{"compound": "Na3PO2S2", "space_group": "#61", "method": "r²SCAN", "electron density of states mass [m_e]": 0.50, "effective density of conduction states at 300 K [per cm³]": 8.9e+18, "distance to the next conduction band [eV]": 0.35, "hole mass [m_e]": 10, "hole density of states mass [m_e]": 9.4, "effective density of valence states at 300 K [per cm³]": 7.2e+20}
{"compound": "Pb2(CO3)Br2", "space_group": "P4/mbm", "experiment": "Pb2(CO3)Br2 (phase not stated): density = 6.55 g/cm³ (single crystal, 288 K, synthetic tetragonal crystals, specific gravity)", "method": "r²SCAN", "energy above hull [meV/atom]": 0.0, "cohesive energy [eV/atom]": 4.40, "density [g/cm³]": 6.57, "formation energy with spin-orbit coupling [eV/atom]": -1.268}
{"compound": "Fe2TiAl", "space_group": "#123", "method": "r²SCAN", "states at the Fermi level per eV per atom of its element (Fe 3d)": 0.60, "states at the Fermi level per eV per atom of its element (Ti 3d)": 0.35, "states at the Fermi level per eV per atom of its element (Al 3p)": 0.21}
{"compound": "SrYAuS3", "space_group": "#63", "method": "r²SCAN shifted to the HSE06 gap", "refractive index at long wavelengths": 2.53, "electronic permittivity": 6.42, "refractive index at 589 nm": 2.71, "birefringence at long wavelengths": 0.055, "birefringence at 589 nm": 0.069, "onset of direct absorption at 1 per μm [eV]": 2.68}